Task: estimate the PBEsol+DMFT at 600 K with U = 4.1 eV, paramagnetic result for BaMoO₃ [R3̄m, No. 166] (u: 4.1, double counting: following, bands: pbesol, kelvin: 600).
Answer: paramagnet's gap by DMFT 0.0 eV, mass enhancement by DMFT 1.62, electronic heat capacity coefficient γ by DMFT, per formula unit 10.4 mJ/(mol K²), paramagnet's largest lasting local moment along one axis by DMFT 0.63 μB and largest instantaneous local moment along one axis by DMFT 1.74 μB

Q: What does r2SCAN give for Sr2LaScO5 [Pm]?
A: The density is 5.14 g/cm³, the energy above competing phases is 60 meV/atom and the cohesive energy is 6.25 eV/atom.

Task: estimate the r2SCAN result for low-pressure magnesium boron nitride.
Answer: bulk modulus 108 GPa

Q: What does r²SCAN+rVV10 give for P₃Ru₂Ti [R3̄m, No. 166]?
A: The volume is 15 Å³ per atom.

Q: What does r²SCAN+rVV10 give for CrO₇Ti₂ [P3̄, No. 147]?
A: The volume is 12 Å³ per atom.

Q: What does r2SCAN give for EuPtTe₅Ti [P2₁/m, No. 11]?
A: The volume is 30 Å³ per atom.

Q: What does r2SCAN give for orthorhombic calcium metaplumbate?
A: The magnetic moment is 0.0 μB per atom.

Task: estimate the r²SCAN+U+rVV10 result for Co6O7 [C2/m].
Answer: magnetic moment 0.0 μB per atom

Task: estimate the r²SCAN+rVV10 result for CCu [P3̄m1, No. 164].
Answer: volume 8 Å³ per atom

Q: What does r2SCAN give for strontium hexafluorotitanate [R3̄, No. 148]?
A: The calculated band gap is 5.6 eV.

Q: What does r2SCAN give for GaTc3O12 [R3] (no spin)?
A: The bulk modulus is 66 GPa.

Task: estimate the derived from DFT (r²SCAN) result for K₃S₆Sc₂Tl [C2/m, No. 12].
Answer: band gap of the r2SCAN run from which G0W0 starts 1.46 eV

Q: What does r2SCAN give for BaMgSe₆Sn₂ [P3̄1m, No. 162]?
A: The density is 4.75 g/cm³, the energy above competing phases is 40 meV/atom and the cohesive energy is 3.55 eV/atom.

Q: What does r2SCAN give for BaFe₂GeSe₆ [P3₂, No. 145]?
A: The calculated band gap is 1.2 eV.

Q: What does r2SCAN give for La3Nb2Ge2 [Cmcm]?
A: The density is 6.69 g/cm³, the energy above competing phases is 136 meV/atom, the cohesive energy is 5.15 eV/atom and the states at Fermi level is 0.75 per eV per atom.

Q: What does r2SCAN give for Au₂Hf₂O₅ [P2/m, No. 10]?
A: The density is 10.87 g/cm³, the energy above competing phases is 75 meV/atom, the cohesive energy is 6.24 eV/atom and the states at Fermi level is 0.07 per eV per atom.